First-principles data

HLE17 run on rhombohedral Sr3Cr2S8 (R-3m) finished: density of states N(E) averaged over approximately EF ± 0.4 eV = 0.395 states/eV per atom, degree of spin polarisation around EF = 93.14 %, largest single-site spin moment (m_max) = 1.956 Bohr magnetons
HSE12 run on tetragonal Fe4Pt4Ni (I4/mmm), at 4 GPa finished: computed band gap Eg = 0.00 eV
DFT-r2SCAN run on CrNi3As2 (Ibam), on the lattice of CrPd3As2 finished: magnetization M = 0.66 μ_B/atom
DFT-PBEsol run on monoclinic Ru3AgCu4 (Cm) finished: ΔHf = 0.30 eV per atom
DFT-PBEsol run on Rh5Ge (C2/m), at 6 GPa finished: average volume per atom = 13.3 A^3/atom
PET-MAD-S 1.6 (machine-learned potential) run on Ti3AlC2 (P63/mmc), -3% biaxial strain in the (11-20) plane, other dimensions held finished: elastic strain energy = 29.73 meV/atom, half-trace of the in-plane stress tensor (compression negative) = -13.25 GPa
HSE06+D3 run on rhombohedral La2Te2S (R-3m), -3% equibiaxial strain in (0001) finished: average electron effective mass = 0.44 mₑ
DFT-r2SCAN run on trigonal UAs2O6 (P-3m1) finished: lowest zone-centre optic mode frequency (negative when imaginary) = -221.4 cm^-1, average high-frequency dielectric constant = 8.438, long-wavelength refractive index n∞ averaged over polarisation directions = 2.905
DD-r²SCANH run on tetragonal FrCsPtH2 (P4/mmm) finished: computed band gap Eg = 2.63 eV
DFT-r2SCAN run on tetragonal CrNi4Au3 (I4/mmm) finished: computed band gap Eg = 0.00 eV
DFT-HSE06 run on rhombohedral RbCeS2 (R-3m), shear strain of +6.75% between the [11-20] and [0001] directions finished: largest single-site spin moment (m_max) = 0.983 Bohr magnetons
WC run on Nb2Ru5Al (Pmmm) (remark: doubtful: it includes the strain energy of another functional's geometry) finished: ΔHf = -0.25 eV per atom
DFT-PBEsol run on triclinic C12H8Br2AuN4 (P-1) finished: average volume per atom = 13.6 A^3/atom
PET-OMat-S (machine-learned potential) run on cubic PbCuTiH6 (F-43m) finished: bulk modulus B = 61 GPa
DFT-HSE06 run on trigonal MgCd3Zn2Te6 (P3m1) finished: ΔHf = -0.65 eV per atom
PET-OMat-S (machine-learned potential) run on tetragonal Nb2MnPt9 (P4/mmm) (remark: without LO-TO splitting) finished: maximum zone-center phonon frequency (no LO-TO splitting) = 213 cm^-1